Simulation summary

1. FePtNi14 (Amm2, No. 38), (100) plane strained biaxially by -1.5%: HISS calculated band gap 0.0 eV
2. Al5GaN5As (P1), -2.4% biaxial strain in the (001) plane: DD-PBE0 calculated band gap 2.3 eV
3. Mn2BiSb3 (Fmm2, No. 42), at the lattice parameters of Ti2BiSb3: MS1 calculated band gap 0.0 eV
4. Li5Al2 (C2/c): DFT-r2SCAN calculated band gap 0.0 eV
5. Lu2Co2O3Se2 (I4/mmm, No. 139): DFT-HSE06 (remark: not the ground state; doubtful) calculated band gap 0.2 eV
6. SnZnGe2O6 (R3, No. 146), ordered R3 structure with 29% unlike-atom pairs: GAM (remark: doubtful: the gap is so narrow that the bands may be crossed or inverted) calculated band gap 0.1 eV
7. C6H8N2 (P21/c, No. 14), under 6 GPa pressure: DFT-r2SCAN calculated band gap 2.4 eV
8. C14H16N2O6 (P-1, No. 2), under 4 GPa pressure: HSE06+D3(BJ) calculated band gap 2.4 eV
9. Ti2Re2S7Se (P3m1, No. 156), under 2 GPa pressure: r2SCAN+rVV10 calculated band gap 0.0 eV
10. FeSi5 (I4/mcm, No. 140), (001) plane strained biaxially by -1%: MS-PBEl calculated band gap 0.0 eV
11. NbInF3 (Pm-3m, No. 221): vdW-DF-cx calculated band gap 0.0 eV
12. Sr3Ca5Ni2S12 (R32, No. 155), -2.4% biaxial (11-20) strain at constant perpendicular cell length: DFT-HSE06 calculated band gap 1.0 eV
13. Ca2CoAu3 (C2/m, No. 12): DFT-HSE06 calculated band gap 0.0 eV
14. CuInI4 (C2/m, No. 12), under 8 GPa pressure: r2SCAN+D3(BJ) calculated band gap 0.0 eV
15. Cd3ZnSSe3 (P3m1, No. 156), +1.5% [1-100] uniaxial strain, lateral dimensions fixed: DFT-PBEsol calculated band gap 0.5 eV
16. Ca3ZnO (Pm-3m, No. 221), (110) plane strained biaxially by +1%: DFT-HSE06 calculated band gap 0.0 eV
17. Sn2NbTe4 (C2/m), on the lattice of Ti2NbTe4: DFT-r2SCAN calculated band gap 0.0 eV
18. GaIn5As3Sb3 (Pmm2, No. 25): DFT-HSE06 calculated band gap 0.2 eV
19. RbZnCrF6 (P312): DFT-PBEsol calculated band gap 2.3 eV
20. Ir4B (R-3m, No. 166), at the lattice parameters of Pt4B: DFT-PBEsol calculated band gap 0.0 eV
21. Ca2LaPt2PdGa3 (Amm2, No. 38), under 6 GPa pressure: HSE12 calculated band gap 0.0 eV
22. Be2Zn3Se3Te2 (Cm, No. 8): DFT-HSE06 calculated band gap 2.6 eV
23. RbUO3Cl (P21/m, No. 11), +1% uniaxial strain parallel to [100]: DFT-PBEsol calculated band gap 1.8 eV
24. HfTi3C3Si (R3m), +1% uniaxial strain along [0001]: DFT-HSE06 calculated band gap 0.0 eV
25. Tl2SnF2Cl4 (C2/m, No. 12), (001) plane strained biaxially by -2%: DFT-HSE06 calculated band gap 3.9 eV
26. Ba3Sr3Ir3Al2Ga (Cm, No. 8), +1.6% [010] uniaxial strain, lateral dimensions fixed: DFT-r2SCAN calculated band gap 0.0 eV
27. TaWZr2C4 (R-3m, No. 166), at the lattice parameters of VWZr2C4: DFT (LDA) calculated band gap 0.0 eV
28. ordered YAs0.5Sb0.5 (P3m1, No. 156), under 6 GPa pressure: N12-SX calculated band gap 0.0 eV
29. C10H8Br2Cl2N2Pd (P-1, No. 2), under 2 GPa pressure: r2SCAN+D3(BJ)-ATM calculated band gap 2.5 eV
30. ErTi2Ga4 (I4/mmm, No. 139), (001) plane strained biaxially by +0.5%: DFT-PBEsol calculated band gap 0.0 eV
31. Bi2InS4I (C2/m, No. 12), (001) plane strained biaxially by +1.5%: DFT-HSE06 calculated band gap 2.0 eV
32. GeSiO4 (Fdd2), +3% uniaxial strain along [001], other dimensions held: GLLB-SC calculated band gap 7.5 eV